Crystal & Symmetry & System & Method & Result \\
\hline
In8Rh4Ni2SrBa & P2/m & - & PET-OMat-S (machine-learned potential) & bulk modulus B 59 GPa \\
Ni9Y2Mg & R3m & ε_biax = +1.5% in the (10-10) plane & HSE06 & theoretical VBM–CBM gap 0.00 eV \\